Computed values

HSE predicts that the complex formed by a vacancy on the Si sublattice and a F interstitial defect in 4H-silicon carbide (4H polytype, charge -1, spin 1, on the hexagonal site of Si, about Cs symmetry, nucleus: C with 4 Si at 1.87 to 1.90 Å, 2.89 Å from the atom with the most spin, mean of 2 alike) has a principal ¹³C hyperfine value (smallest in size) of 5.84 MHz, a principal ¹³C hyperfine value (middle in size) of 5.88 MHz, a principal ¹³C hyperfine value (largest in size) of 10.3 MHz and a core-polarization part of the isotropic ¹³C hyperfine coupling of -1.32 MHz.